Formula	Symmetry	System	Functional	Remark	Energy of formation [eV]
ordered Ga₀.₅Al₀.₅As	R3m	neutral Al vacancy defect (site 1 of 2), 32-atom supercell, elemental reference states	r2SCAN+D3(BJ)	doubtful: it includes the strain energy of another functional's geometry	4.53
InSc₂YN₄	I4̄m2	neutral Sc vacancy defect (site 1 of 2), -0.75% biaxial (001) strain, 40-atom supercell, elemental reference states	r²SCAN	-	9.28
B3 zinc monoxide	-	neutral interstitial O, 32-atom host supercell, Zn-rich regime	PET-OMat-S (machine-learned potential)	-	4.80
ordered Sn₀.₂₅Si₀.₂₅Ge₀.₅	Pm	neutral Ge vacancy defect (site 6 of 6), 24-atom supercell, elemental reference states	GGA-PBEsol	-	1.46
diamond cubic Si	Fd-3m	neutral Cu interstitial, 32-atom cell, from the pure elements	PET-OMat-S (machine-learned potential)	-	1.61
In3PAsSb	Imm2	neutral In vacancy (next to 2 As and 2 P), 30-atom cell, from the pure elements	r²SCAN	-	3.93
zinc rhodate spinel	-	neutral antisite Rh on the Zn sublattice, 56-atom supercell, elemental reference states	r²SCAN	-	3.28
BiSbTe₃	Pmc2₁	neutral antisite Te on the Bi sublattice (site 1 of 2), 40-atom supercell, elemental reference states	PBE+D3	doubtful: it includes the strain energy of another functional's geometry	1.03
alpha-Ga2O3	R-3c	neutral O vacancy, 40-atom cell, O-rich	r²SCAN	-	5.23
beta-plumbous oxide	Pbcm	neutral O vacancy defect, 32-atom host supercell, Pb-rich regime	r²SCAN	doubtful: it includes the strain energy of another functional's geometry	1.01
Sn₂HfGeO₈	Immm	neutral O vacancy defect (next to 1 Ge and 2 Sn), 24-atom supercell, elemental reference states	MACE-MPA-0 (machine-learned potential)	-	3.89
Na3ZrF8	Cmcm	neutral F vacancy (next to 1 Na and 1 Zr), 24-atom cell, from the pure elements	BLYP	doubtful: it includes the strain energy of another functional's geometry	1.01
ordered Al₀.₂₅Ga₀.₇₅Sb	P4̄3m	neutral interstitial Al, 32-atom supercell, elemental reference states	optB88-vdW	doubtful: it includes the strain energy of another functional's geometry	2.19
ordered Cd₀.₇₅Hg₀.₂₅Se	R3m	neutral antisite Se on the Hg sublattice, 32-atom supercell, elemental reference states	PBEsol+D3(BJ)	doubtful: it includes the strain energy of another functional's geometry	1.73
AlSb	F-43m	neutral Li interstitial, 32-atom cell, Sb-rich	GGA-PBE	-	0.42
ordered Si₀.₅Ge₀.₅	R3m	neutral Ge vacancy defect (next to 1 Ge and 3 Si), +2.4% biaxial strain in the (0001) plane (cubic {111}), 32-atom supercell, Si-rich conditions	LDA	-	3.64